DFT results

[r²SCAN+rVV10] freestanding HfO₂ membrane with (011) faces and 5 cation layers, derived from the monoclinic P21/c polymorph, unpassivated (remark: not checked against measurements; the k-mesh can miss a band edge): IE (higher-E_vac face) = 6.56 eV, ionisation potential referenced to the lower of the two faces' vacuum levels = 5.98 eV, EA (higher-vacuum-level surface) = 2.44 eV, χ (surface with lower E_vac) = 1.86 eV, theoretical energy band gap (counting any surface states) = 4.12 eV
[r²SCAN+rVV10] a free-standing (101) film of 8 cation layers cut from polar orthorhombic (Pca21) ZrO2, polar axis c, with 2 H2O taken up on each face and 1 × (H⁺ taken off on the positive face and H⁺ added on the negative face) per 37 Å² cell (remark: the same calculation in HSE06 missed its lab check; sensitive to the arrangement of H; the k-mesh can miss a band edge): ionisation energy I from bulk Ev at the surface with positive bound charge = 6.69 eV, IP (bulk VBM, P⁻ surface) = 5.67 eV
[HSE06 on r²SCAN+rVV10 geometries] isolated slab with 7 metal-atom layers built from bulk P42/nmc Hf₀.₅Zr₀.₅O₂ in the (100) orientation, indices based on a 3.6 × 3.6 × 5.2 Å unit cell, layered Hf/Zr ordering, bare surfaces (remark: not checked against measurements; the film left that phase as it relaxed, and what it became depends on the search; the k-mesh can miss a band edge): IP (average of both sides) = 6.35 eV, mean of the top- and bottom-surface EAs = 1.45 eV, theoretical energy band gap (counting any surface states) = 4.90 eV